Simulation summary

Formula	Symmetry	Theory	Remark	Formation energy per atom [eV atom⁻¹]
In7P6Sb	R3m	r2SCAN meta-GGA	-	-0.33
Al3As2P	P3m1	DFT-LDA	-	-0.51
ordered Hf3Te0.5Se1.5	Amm2	SCAN+rVV10	-	-0.92
intermetallic Mo3Ni	Pm-3n	OFR2	doubtful: it includes the strain energy of another functional's geometry	0.04
hexagonal Co2Ge	-	SevenNet-l3i5 (machine-learned potential)	-	-0.14
La2Zn4AlGa3	C222	r2SCAN+SOC	-	-0.54
ordered Zr0.5Ti0.5S2	Imma	DFT-LDA	-	-1.54
gallium gold antimonide GaAu2Sb	R-3m	DFT (PBEsol)	-	-0.09